First-principles data

NH₄AgMoS₄ (I4̄) by r²SCAN+rVV10 => absolute value of eQV_zz/h at the hydrogen nucleus 0.210 MHz, max. NQR freq. (H) 0.159 MHz, sulfur electric field gradient (Vzz) 4.00 ×10²¹ V/m², ηQ(S) 0.98, absolute value of eQV_zz/h at the sulfur nucleus 6.71 MHz, max. NQR freq. (S) 3.86 MHz
CrCoAlB2 (Amm2) by r²SCAN => absolute value of eQV_zz/h at the cobalt nucleus 19.0 MHz, max. NQR freq. (Co) 4.08 MHz, aluminum electric field gradient (Vzz) -1.29 ×10²¹ V/m², ηQ(Al) 0.13, absolute value of eQV_zz/h at the aluminum nucleus 4.56 MHz, max. NQR freq. (Al) 1.36 MHz
Al₃Ir₂NiZr₂Sc (Amm2) by r²SCAN => absolute value of eQV_zz/h at the zirconium nucleus 26.0 MHz, max. NQR freq. (Zr) 7.34 MHz, nickel electric field gradient (Vzz) 3.32 ×10²¹ V/m², ηQ(Ni) 0.21, absolute value of eQV_zz/h at the nickel nucleus 13.0 MHz, max. NQR freq. (Ni) 6.56 MHz
La₂O₆S (I4̄2m) by r²SCAN => absolute value of eQV_zz/h at the sulfur nucleus 0.467 MHz, max. NQR freq. (S) 0.233 MHz
α-CrPO4-type SrCo₂FeP₃O₁₂ by r²SCAN+U => absolute value of eQV_zz/h at the cobalt nucleus 94.6 MHz, max. NQR freq. (Co) 18.8 MHz, iron electric field gradient (Vzz) 8.22 ×10²¹ V/m², ηQ(Fe) 0.51
IrBrCl₂ (C2/m) by r²SCAN+rVV10 => absolute value of eQV_zz/h at the chlorine nucleus 42.7 MHz, max. NQR freq. (Cl) 22.0 MHz
CrCoMg₁₄O₁₆ (P4/mmm) by r²SCAN+U => absolute value of eQV_zz/h at the chromium nucleus 15.1 MHz, max. NQR freq. (Cr) 7.54 MHz
SrMg2In6 (Immm) by r²SCAN => absolute value of eQV_zz/h at the magnesium nucleus 3.07 MHz, max. NQR freq. (Mg) 0.921 MHz
brownmillerite-type AlMnCa₂O₅ by r²SCAN+U => absolute value of eQV_zz/h at the manganese nucleus 10.7 MHz, max. NQR freq. (Mn) 3.21 MHz, aluminum electric field gradient (Vzz) -2.47 ×10²¹ V/m², ηQ(Al) 0.28, absolute value of eQV_zz/h at the aluminum nucleus 8.74 MHz, max. NQR freq. (Al) 2.58 MHz
CrIn₂KCl₆ (P2₁/c) by r²SCAN+U+rVV10 => absolute value of eQV_zz/h at the indium nucleus 30.6 MHz, max. NQR freq. (In) 4.77 MHz, chromium electric field gradient (Vzz) -0.93 ×10²¹ V/m², ηQ(Cr) 0.46, absolute value of eQV_zz/h at the chromium nucleus 3.37 MHz, max. NQR freq. (Cr) 1.75 MHz
HfIn₂Br₆ (R3̄) by r²SCAN+rVV10 => absolute value of eQV_zz/h at the hafnium nucleus 200 MHz, max. NQR freq. (Hf) 42.8 MHz, bromine electric field gradient (Vzz) 9.38 ×10²¹ V/m², ηQ(Br) 0.11, absolute value of eQV_zz/h at the bromine nucleus 70.0 MHz, max. NQR freq. (Br) 35.1 MHz
InAu₃Pd₄ (I4/mmm) by r²SCAN => absolute value of eQV_zz/h at the indium nucleus 64.7 MHz, max. NQR freq. (In) 10.8 MHz
Zn₆LaSr₂ (P6/mmm) by r²SCAN => absolute value of eQV_zz/h at the lanthanum nucleus 46.2 MHz, max. NQR freq. (La) 9.90 MHz, zinc electric field gradient (Vzz) 7.25 ×10²¹ V/m², ηQ(Zn) 0.22, absolute value of eQV_zz/h at the zinc nucleus 21.4 MHz, max. NQR freq. (Zn) 6.36 MHz
Ca2Mg5Si8O22(OH)2 (C2/m) by r²SCAN => absolute value of eQV_zz/h at the hydrogen nucleus 0.317 MHz, max. NQR freq. (H) 0.238 MHz
TiCu2 (I4/mmm) by r²SCAN => absolute value of eQV_zz/h at the copper nucleus 5.13 MHz, max. NQR freq. (Cu) 2.56 MHz
C₈H₁₁ClOPtS (P1̄) by r²SCAN+rVV10 => absolute value of eQV_zz/h at the sulfur nucleus 12.9 MHz, max. NQR freq. (S) 6.80 MHz, chlorine electric field gradient (Vzz) -12.6 ×10²¹ V/m², ηQ(Cl) 0.70, absolute value of eQV_zz/h at the chlorine nucleus 24.9 MHz, max. NQR freq. (Cl) 13.4 MHz
GaLa₂Ge₆ (C2/m) by r²SCAN => absolute value of eQV_zz/h at the gallium nucleus 16.4 MHz, max. NQR freq. (Ga) 8.34 MHz
Pd₂LaLi₆ (P4/mmm) by r²SCAN => absolute value of eQV_zz/h at the palladium nucleus 161 MHz, max. NQR freq. (Pd) 48.3 MHz
Ni₂MgNd₂ (P4/mbm) by r²SCAN => absolute value of eQV_zz/h at the nickel nucleus 14.3 MHz, max. NQR freq. (Ni) 7.16 MHz
RaFeOsO6 (P312) by r²SCAN+U => absolute value of eQV_zz/h at the oxygen nucleus 3.93 MHz, max. NQR freq. (O) 1.09 MHz
Ga₂MnBaGe (P4/mmm) by r²SCAN => absolute value of eQV_zz/h at the manganese nucleus 8.11 MHz, max. NQR freq. (Mn) 2.43 MHz, gallium electric field gradient (Vzz) -15.9 ×10²¹ V/m², ηQ(Ga) 0.32, absolute value of eQV_zz/h at the gallium nucleus 65.9 MHz, max. NQR freq. (Ga) 33.5 MHz
IrCaSr₂ (Pnma) by r²SCAN => absolute value of eQV_zz/h at the calcium nucleus 3.81 MHz, max. NQR freq. (Ca) 0.802 MHz
Zn₄PdNi (C2/m) by r²SCAN => absolute value of eQV_zz/h at the palladium nucleus 64.7 MHz, max. NQR freq. (Pd) 17.8 MHz
CuRuSc₂ (P4/mmm) by r²SCAN => absolute value of eQV_zz/h at the ruthenium nucleus 68.4 MHz, max. NQR freq. (Ru) 20.5 MHz, copper electric field gradient (Vzz) -1.72 ×10²¹ V/m², ηQ(Cu) 0.00, absolute value of eQV_zz/h at the copper nucleus 9.15 MHz, max. NQR freq. (Cu) 4.58 MHz
Sn₂PdRuSr (P4/nmm) by r²SCAN => absolute value of eQV_zz/h at the ruthenium nucleus 60.9 MHz, max. NQR freq. (Ru) 18.3 MHz, palladium electric field gradient (Vzz) -1.65 ×10²¹ V/m², ηQ(Pd) 0.00, absolute value of eQV_zz/h at the palladium nucleus 26.4 MHz, max. NQR freq. (Pd) 7.91 MHz
Cu(C₃H₄O₃N)₂·2H₂O (P1̄) by r²SCAN+rVV10 => absolute value of eQV_zz/h at the copper nucleus 84.6 MHz, max. NQR freq. (Cu) 42.9 MHz
GaMgBa (P6̄2m) by r²SCAN => absolute value of eQV_zz/h at the magnesium nucleus 0.479 MHz, max. NQR freq. (Mg) 0.144 MHz
MnNa₃As₂ (Ibam) by r²SCAN => absolute value of eQV_zz/h at the arsenic nucleus 38.8 MHz, max. NQR freq. (As) 20.0 MHz
CsRbPuBr6 (Cc) by r²SCAN+U => absolute value of eQV_zz/h at the rubidium nucleus 1.49 MHz, max. NQR freq. (Rb) 0.790 MHz
NiLi₃OF₃ (P4/mmm) by r²SCAN+U => absolute value of eQV_zz/h at the oxygen nucleus 4.06 MHz, max. NQR freq. (O) 1.22 MHz
WYO₄Br (C2/m) by r²SCAN => absolute value of eQV_zz/h at the bromine nucleus 69.7 MHz, max. NQR freq. (Br) 35.6 MHz
Pd₂MgSc₃ (P4/mmm) by r²SCAN => absolute value of eQV_zz/h at the palladium nucleus 29.9 MHz, max. NQR freq. (Pd) 8.98 MHz